[rev-vdW-DF2//r2SCAN+rVV10] otherwise hydrogen-terminated Si(001) 2x1 surface with non-rebonded SB-type steps, reaction CH3* + H* → CH4(g) (recombinative desorption) at two neighbouring atoms of a step's edge (Ge-CH3 and Ge-H), slab model with a 4.73 nm² lateral cell (remark: r2SCAN+rVV10 missed its lab check on barriers; a spin crossing wasn't calculated; a state with two lone dangling bonds may have a lower, spin-polarized form): activation barrier = 2.26 eV
[ωB97M-V//r2SCAN+rVV10] GaN(0001), with three F for every four top Ga atoms, etch step *GaF2 + *N + HF(g) + HF(g) → *GaF2-F + *N-H + HF(g) (HF splitting its H-F bond over GaF2 and N, with a second HF as the proton's relay), periodic surface cell, 1.05 nm² in area (remark: not checked against measurements; a barrierless path may exist; a higher saddle may lie on the way; the polar slab has an unscreened field; the saddle covers only a later part of the step): activation barrier (from the adsorbed state) = 2.32 eV, transition-state energy (relative to the separated reactants) = -0.01 eV